{"formula": "Hf2TiSe3Te3", "sg": "P3m1", "xc": "HSE06+D3(BJ)", "density of states N(E) averaged over approximately EF ± 0.2 eV [states/eV per atom]": 0.182, "GH [GPa]": 31.15, "VRH Young's modulus [GPa]": 73.85, "elastic tensor component C11 [GPa]": 105.8, "elastic tensor component C12 [GPa]": 18.35, "elastic tensor component C13 [GPa]": 13.05}